First-principles data

CrTiF₆ in R3̄, no. 148 by PBEsol -> average volume per atom 13 Å³/atom
SmPd₃B in Pm3̄m, no. 221 by PBEsol+SOC -> density of states within about 0.2 eV of the Fermi energy 2.534 states/eV per atom, largest local spin magnetic moment μ_spin 5.323 Bohr magnetons, maximum absolute local orbital moment 2.235 Bohr magnetons
Nb3Ru5Cu4 in Pmmm by r2SCAN -> ρ_calc 10.37 g/cm3, ⟨d_NN⟩ 2.629 Å, cell parameter a 3.879 Å, b lattice parameter 3.984 Å, c 10.76 Å, mean distance d_avg of the 12 nearest atoms from the Cu site 2.701 Å
Zr₂PtNiSi₂ in R3m, no. 160 by mBEEF -> directionally averaged hole effective mass (harmonic mean) 0.826 mₑ
SrGe₂I₆ in C2/m, no. 12, -1% biaxial strain in the (001) plane by rev-vdW-DF2 -> calculated lowest direct bandgap 2.393 eV
La₂GaAl₂Sn in P6̄m2, no. 187 by optB88-vdW -> density of states within about 0.2 eV of the Fermi energy 0.438 states/eV per atom
CaHF in F4̄3m, no. 216 by PBEsol -> strong optical absorption onset E_onset at 10 μm⁻¹ 4.933 eV, 589 nm reflectivity 7.916 %, n at 589 nm 1.783, extinction coefficient k at 589 nm 0.000, n at 193 nm 2.139, extinction coefficient k at 193 nm 0.455
InSeBr in P3m1, no. 156 by HSE06+D3 -> calculated lowest direct bandgap 2.642 eV, energy relative to the P63mc phase -0.39 meV atom⁻¹
AgAu₄PdSn₂ in Pm, no. 6, Pm order with 67% unlike pairs by OFR2 (remark: doubtful: it includes the strain energy of another functional's geometry) -> formation energy -0.1 eV per atom
Nb₇Ni in Im3̄m, no. 229, on the lattice of V7Ni by r2SCAN+rVV10 -> calculated band gap 0.0 eV
TaRu₂In in Fm3̄m, no. 225, +6.75% shear strain between [110] and [001] by LDA -> E_strained − E_unstrained 27.84 meV atom⁻¹, stress in shear 8.743 GPa
Li₃CuF₆ in R3, no. 146 by HSE06 -> largest local spin magnetic moment μ_spin 1.214 Bohr magnetons
B2 NiTi in Pm3̄m, no. 221, at 16 GPa by PBEsol (remark: doubtful: two programs disagree under PBEsol) -> n at 589 nm 2.129
Sn₅SSe₄ in C2/m, no. 12, at 3 GPa by r2SCAN -> 589 nm reflectivity 60.58 %, n at 589 nm 4.819, extinction coefficient k at 589 nm 3.877, n at 193 nm 0.930, extinction coefficient k at 193 nm 1.688
Zr4Ir2Co in R-3m, +1% biaxial strain in the (0001) plane by PBEsol -> ε_zz (z normal to the (0001) plane) -1.294 %
La₄PdO₈ in Cmmm, no. 65 by PBEsol (remark: doubtful) -> directionally averaged hole effective mass (harmonic mean) 3.675 mₑ